First-principles data

| crystal | symmetry | functional | elastic shear modulus [GPa] | elastic modulus [GPa] |
|---|---|---|---|---|
| Pd<sub>6</sub>FeNa | #225 | r²SCAN | 54 | 145 |
| BiGeTe3 | R3m | r2SCAN+rVV10 | 5 | 14 |
| Re<sub>10</sub>W<sub>2</sub>C<sub>7</sub> | #194 | r²SCAN | 285 | 697 |
| Al<sub>2</sub>Zr<sub>3</sub> | #136 | r²SCAN | 68.2 | 170 |
| Mn<sub>4</sub>N<sub>3</sub> | #139 | r²SCAN | 101 | 244 |
| MnCuBi | P4/nmm | r²SCAN | 22 | 58 |
| Cu<sub>2</sub>LaO<sub>4</sub> | #15 | r²SCAN | 52 | 140 |
| SnGa<sub>4</sub>Sb<sub>2</sub>Te | #121 | r2SCAN+rVV10 | 30 | 76 |
| Zr<sub>3</sub>B<sub>2</sub>P<sub>8</sub>O<sub>24</sub>F<sub>10</sub> | #2 | r2SCAN+rVV10 | 20 | 46 |
| FeNi3As8 | P2/m | r²SCAN | 78 | 192 |
| CrNa<sub>3</sub>O<sub>4</sub> | #31 | r2SCAN+U | 16 | 44 |
| Co2Ni | Pnma | r²SCAN | 104 | 271 |
| Mo<sub>2</sub>GaFeNi<sub>2</sub>O<sub>8</sub> | #51 | r2SCAN+U | 67 | 179 |
| Mn<sub>4</sub>CdLi<sub>5</sub>Rb<sub>5</sub>Se<sub>10</sub> | #8 | r2SCAN+rVV10 | 16 | 41 |
| Sr<sub>2</sub>SeI<sub>2</sub> | #166 | r2SCAN+rVV10 | 11 | 27 |
| Ru<sub>3</sub>W | #194 | r²SCAN | 176 | 449 |
| Nb6Mn6ZnGaSi4 | P3 | r²SCAN | 99 | 244 |
| Ti<sub>4</sub>Cr<sub>2</sub>FeLi<sub>11</sub>O<sub>18</sub> | #12 | r2SCAN+U | 78 | 193 |
| LuSbO<sub>4</sub> | #13 | r²SCAN | 70 | 179 |
| Li2VSiO5 | P4/nmm | r2SCAN+U | 68 | 169 |
| tellurium disulfide | #5 | r2SCAN+D4 | 10 | 25 |
| RhScSi | #62 | r²SCAN | 82 | 210 |
| Cu3Cr2F17 | P2/c | r2SCAN+U+rVV10 | 28 | 67 |
| Ga<sub>2</sub>CoFe | #123 | r²SCAN | 77 | 196 |